First-principles data

r2SCAN+rVV10//rev-vdW-DF2 gives cyclo[CH₂CH₂CH₂CHCH]* on Al-terminated Ni₂Al₃(101̄1) (remark: the same calculation in rev-vdW-DF2 missed its lab check on binding energies) a Gibbs free energy change on adsorption (harmonic) at 200 °C and 10 Pa of -0.39 eV, a Gibbs free energy change on adsorption (harmonic) at 300 °C and 10 Pa of -0.12 eV and a Gibbs free energy change on adsorption (harmonic) at 400 °C and 10 Pa of 0.16 eV.
rev-vdW-DF2 predicts that CH₃C(CH₂)CH₃ surface species on a NiAl(100) slab with aluminum termination (remark: this method missed its lab check on binding energies) has a Gibbs free energy change on adsorption (harmonic) at 200 °C and 10 Pa of -0.32 eV, a Gibbs free energy change on adsorption (harmonic) at 300 °C and 10 Pa of -0.05 eV and a Gibbs free energy change on adsorption (harmonic) at 400 °C and 10 Pa of 0.21 eV.